{"formula": "bare, distorted (100) surface of cubic TaN", "case": "surface Ta atom (bonded to 5 N, and to Cl of the adsorbate; 0.6 Å below the adsorbate-free surface's top heavy atom) beside the adsorbed product of the step MoO2Cl2 → MoO2Cl* + Cl*, adsorbed at a surface density of 0.65 × 10¹⁴ per cm²", "xc": "RPBE ΔSCF on r2SCAN+rVV10 geometries", "remark": "its lab check passed, but had no case like this; the thin slab distorts; the surface is metastable, as it has a lower form; the program warned about the relaxation's electronic state; the slab is probably too thin, so it may be 0.4 eV off; its calibration, in a metal, may not carry over; the product may have lower forms", "Ta 4f7/2 BE (vs. EF, one-point calibration to experiment) [eV]": 24.00}
{"formula": "pristine tantalum (110) substrate", "case": "surface Ta atom (bonded to 10 Ta, and to C of the adsorbate; level with the adsorbate-free surface's top heavy atom) beside the adsorbed product of the step GaMe3 → GaMe2* + Me*, adsorbed at a surface density of 0.81 × 10¹⁴ per cm²", "xc": "r2SCAN ΔSCF on r2SCAN+rVV10 geometries", "remark": "its lab check passed, but had no case like this; the product may have lower forms", "Ta 4f7/2 BE (vs. EF, one-point calibration to experiment) [eV]": 22.06, "ΔEB(Ta 4f7/2) relative to the substrate line [eV]": 0.49, "initial-state Ta 4f7/2 chemical shift referenced to the substrate signal [eV]": 0.60, "Ta 4f7/2 core-level shift from the substrate line (final-state part only) [eV]": -0.11}